{"formula": "AlB2-type B2Sc", "xc": "DFT-r2SCAN", "density [g/cm³]": 3.67, "energy above competing phases [meV/atom]": -463, "cohesive energy [eV/atom]": 6.37, "states at Fermi level [per eV per atom]": 0.28, "expt.": "density = 3.67 g/cm³ (AlB2 type, 298 K)"}
{"formula": "Ta30Ir7Cu3", "sg": "Pmmm", "case": "(100) surface", "xc": "DFT-r2SCAN", "surface energy [J/m²]": 2.94}
{"formula": "MoN5Ta2", "sg": "C2, monoclinic", "xc": "DFT-r2SCAN", "theoretical least direct gap [eV]": 0.47}
{"formula": "Cu3AlP2", "sg": "I-42d", "xc": "r2SCAN+rVV10", "volume [Å³ per atom]": 14.2}
{"formula": "GeTaSe4", "sg": "Pnnm", "xc": "r2SCAN+rVV10", "magnetic moment [μB per atom]": 0.00}
{"formula": "N4O3Si3Y2 melilite", "xc": "DFT-r2SCAN", "shear modulus [GPa]": 102, "Young's modulus [GPa]": 255}
{"formula": "AlNi4PSe4", "sg": "P3m1, trigonal", "xc": "r2SCAN+rVV10", "volume [Å³ per atom]": 17.5}
{"formula": "Ni2Pd2Au", "sg": "P-3", "xc": "DFT-r2SCAN", "volume [Å³ per atom]": 13.8}